[LDA] 1T-niobium(IV) telluride, two-dimensional (2D) nanosheet, 1 layer: calculated bandgap = 0.00 eV; vs expt.: bulk NbTe2 (C2/m): band gap = 0 eV (a metal, no gap)